DFT results

Co4PdNi in Amm2, (010) surface, 6.4 Å film / DFT-PBEsol / work function 4.60 eV